wurtzite GaN, Ru_Ga, charge +2, spin 1/2, about Cs symmetry, nucleus: Ru with 4 N at 1.88 to 1.93 Å, part of the defect and with the most spin by hybrid DFT (HSE06) (remark: transition-metal guests' couplings missed their lab check; the orbital term is left out, and may be large) → A_iso(¹⁰¹Ru) 53.4 MHz, b(¹⁰¹Ru) [A∥ = a + 2b] -29.7 MHz